First-principles data

L12 TiCo3 [Pm-3m], Mg substituting for Ti, 1 in 8
functional: r²SCAN
remark: doubtful
N(E) within ~0.4 eV of EF: 0.731 states/eV per atom
DOS spin polarization near EF: -85.28 %
total magnetization of the cell: 25.12 Bohr magnetons
maximum local spin moment: 1.390 Bohr magnetons

trirutile Cr2O6Te(0 0 1) slab, 13.7 Å thick film
functional: PBEsol
magnetic moment per atom: 0.44 μ_B/atom

Co2Cu2Al3 [Cm], neutral Al-on-Co antisite (13-fold site), 35-atom cell
functional: r²SCAN
remark: doubtful
total magnetization of the cell: 10.33 Bohr magnetons

monoclinic Al2Cu3GaSe6 [C2], As_Se defect (site 4 of 6), 1 out of 12
functional: r²SCAN
a: 7.897 Å
cell length b: 11.08 Å
c lattice constant: 12.54 Å
average bond length at the dopant site (4 nearest neighbors): 2.365 Å
atomic volume change ΔΩ/Ω0: 0.107 %

rhombohedral Cs2HgK2Sb2 [R-3m]
functional: r²SCAN
harmonic average of the effective mass of holes over crystal directions: 1.265 m0

orthorhombic ordered Hg0.5Zn0.5Te(1 0 0) slab [Pna21], 11.5 Å thick film
functional: HSE06
calculated energy band gap: 1.64 eV

tetragonal AlPdRhZn(1 1 0) slab [P4mm], 10.7 Å thick film
functional: LDA
N(E) within ~0.2 eV of EF: 0.330 states/eV per atom

orthorhombic Al2IrLa(0 0 1) slab [Cmcm], 14.6 Å thick film
functional: optB88-vdW
E_vac − EF: 3.62 eV

CaCu3Ir4O12 [Im-3], Ag substituting for Cu, 1 in 6
functional: r²SCAN
a: 7.478 Å
average bond length at the dopant site (4 nearest neighbors): 2.040 Å
atomic volume change ΔΩ/Ω0: 1.324 %

HfZr2TiS8 [P1], Se substituting for S (site 8 of 8), 1 in 16
functional: HSE06+D3(BJ)
remark: doubtful: the cell isn't fully relaxed
calculated widest DOS gap near the Fermi level EF: 0.940 eV
calculated electronic gap between occupied and empty levels: 0.940 eV

Mg2Pb5S7 [C2/m], neutral S interstitial, 42-atom cell
functional: r²SCANh
calculated widest DOS gap near the Fermi level EF: 0.914 eV
calculated electronic gap between occupied and empty levels: 0.914 eV

tetragonal Al4Co3Mn [P4/mmm]
functional: PBEsol
bulk modulus: 179 GPa

orthorhombic CdCsF5K2 [Immm]
functional: r²SCAN
remark: doubtful
harmonic average of the effective mass of holes over crystal directions: 1.920 m0

MoAs2 [C2/m], (010) surface, 6.6 Å film
functional: r²SCAN
avg. NN distance rNN: 2.546 Å
height difference between the highest and lowest nuclei in the film: 5.229 Å
shortest nearest-neighbor distance: 2.487 Å

Co7Ga [Fm-3m], Ge substituting for Ga, 1 in 4
functional: PBEsol
substitution energy: -0.09 eV

zirconium sulfocarbide MAX phase(11-20) slab, 5.1 Å thick film
functional: LDA
remark: doubtful: it includes the strain energy of another functional's geometry
surface energy per unit area: 2.63 J m⁻²